Formula & System & Method & Remark & Result \\
\hline
Mn solute at the Σ5(310)[001] STGB in bcc Mo & solute concentration at the boundary of 1 atom/0.78 nm² & r2SCAN & this method missed its lab check & segregation energy from a substitutional site in bulk Mo (negative if bound) (most stable site) -0.22 eV \\
silicon (100) surface, 2×1 dimer reconstruction, with one hydrogen atom on each dimer atom & reaction Si-H* + AcOH → Si-OAc* + H2 (AcOH = acetic acid), 1.18 nm² supercell, gas pressure 10 Pa & transition-state theory on optB88-vdW//r²SCAN+rVV10 & r2SCAN+rVV10 missed its lab check on sticking probabilities & Arrhenius activation energy of the reaction from the adsorbed state (250 °C) 0.99 eV; log10 of the rate constant of the reaction from the adsorbed state in s⁻¹ (250 °C) 2.3; log10 of the reverse rate constant in s⁻¹ (250 °C) -5.5; log10 of the reaction probability per collision (250 °C) -10.6 \\
OH-terminated α-cristobalite SiO2(101), 4.9 single SiOH/nm² & reaction O-SiMe3* + ZrCl4 → O-ZrCl3* + SiMe3Cl (inhibitor's displacement; following O-H* + SiMe3(NMe2) → O-SiMe3* + HNMe2; the grafted Si is bonded to one O of the surface), 1.63 nm² supercell & transition-state theory on HSE06-D3(BJ)//r²SCAN+rVV10 & not checked against measurements; a higher saddle may lie on the way & log10 of the rate constant of crossing the barrier in s⁻¹ (from the adsorbed state, 400 °C) -3.3 \\
gaseous As(NMe2) & name: (dimethylamido)arsenic & PBE0-D3(BJ)//ωB97X-D3(BJ) & not checked against measurements & anion vertical detachment energy 0.81 eV \\
In-Ga-Zn oxide (amorphous, 1:1:2 metal atomic ratio) & H atom (neighbours Zn at 1.65 Å (which has 3 O), In at 2.10 Å (5 O); nearest O at 2.63 and 2.78 Å) at an O vacancy holding one H (charge +1; as H on metal; the missing O was bonded to 1 In and 2 Zn; nearest metals Zn at 1.8 Å, In at 2.0 Å, Zn at 2.8 Å, Zn at 2.9 Å and Zn at 3.0 Å) & HSE06 on r²SCAN geometries & such values missed their lab check, which had only other elements; a learned potential made the glass & quadrupole coupling C_Q of ²H 0.044 MHz; field-gradient asymmetry η 0.63 \\
CuAu-type InGaAs2 & Ga vacancy, In and Ga in alternate (001) planes (the real alloy is mostly random), charge -3, atom: As with 1 Ga at 2.43 Å and 2 In at 2.60 Å, 2.2 Å from the defect & r²SCAN ΔSCF & such values missed their lab check; one k-point can split like atoms by about 0.3 eV & core-level As 3d binding-energy shift (relative to the perfect crystal) -1.17 eV; initial-state part of the As 3d shift (relative to the perfect crystal) -1.12 eV; final-state (screening) part of the As 3d shift (relative to the perfect crystal) -0.05 eV \\
La on Hf's site in a stack of amorphous HfO2 between Pt(111) electrodes & in a-HfO2, 8.9 Å from the outermost atomic plane of the electrode at interface 2, coordinated by 7 O, 9.9×10¹³ cm⁻² & HSE06 & one site in one model; the charge is unsure; run without spin & charge state at the electrode's Fermi level -1 e \\
W substituting for one Al atom in the outermost atomic layer of Al-terminated RuAl(100) & - & BEEF-vdW on rescaled rev-vdW-DF2 geometries & the same calculation in rev-vdW-DF2 missed its lab check on pure metals & substitution energy (W taken from solid W, Al returned to solid Al) 2.40 eV; segregation energy (from the like site 5.8 Å deep, negative if this site is favored) 2.02 eV \\